DFT results

Task: estimate the MACE-MPA-0 (machine-learned potential) result for Hf2CuAs4 (space group P-4m2, no. 115).
Answer: G_Hill 63.49 GPa, Young's modulus (Voigt–Reuss–Hill average) 162.2 GPa, C11 217.4 GPa, C12 90.28 GPa, C13 85.35 GPa and C33 151.9 GPa

Q: What does MACE-MPA-0 (machine-learned potential) give for TaSb2N3 (space group P4/mmm)?
A: The G_Hill is 40.82 GPa, the Young's modulus (Voigt–Reuss–Hill average) is 108.4 GPa, the C11 is 320.6 GPa, the C12 is 171.9 GPa, the C13 is 38.56 GPa and the C33 is 81.69 GPa.